Simulation summary

Within transition-state theory on HSE06-D3(BJ)//r²SCAN+rVV10, the reaction O-H* + WF6 → O-WF5* + HF at a full inhibitor layer of bis(dimethylamino)dimethylsilane (bound by SiMe2(NMe2)2 + H* → SiC4H12N* + C2H7N; 2.1 per nm²), less one molecule per cell, on a-SiO2 (4.1 OH/nm²) (1.45 nm² cell, gas at 10 Pa) (remark: not checked against measurements; one patch of a glass that a learned potential made; the reference layer relaxed to a lower form; the slab has a lower form; with estimated vibrations) is found to have a log10 of the net rate per site in s⁻¹ at 250 °C, for this reaction in the absence of competing ones of -6.5, a log10 of the net rate per site in s⁻¹ at 400 °C, for this reaction in the absence of competing ones of -5.2 and a log10 of the net rate per site in s⁻¹ at 550 °C, for this reaction in the absence of competing ones of -4.3.